First-principles data

SevenNet-0 (machine-learned potential) run on Ba2Ag4SbAs3 [P-4m2], V_Ba[0], pure-element reservoirs, 30-atom supercell finished: energy of formation = 3.18 eV
MS0 run on SrPt2Si [P6222] finished: calculated band gap E_g = 0.00 eV
HSE run on InAl3As2Sb2 [Cm] finished: m_h* (harmonic average over directions) = 0.249 m0
revPBE0 run on Cs2RbK2CuSb2 [R-3m], Cs_K[0], cell size N_atoms = 32 finished: calculated largest eigenvalue gap in the neighborhood of the Fermi level = 2.419 eV, calculated energy gap between occupied and unoccupied states = 2.419 eV